First-principles data

| compound | space group | theory | net magnetic moment [μB per atom] |
|---|---|---|---|
| As4 Br2 O12 Sr3 | #148 | r²SCAN+rVV10 | 0.00 |
| half-Heusler LaAuPb | - | DFT-r2SCAN | 0.00 |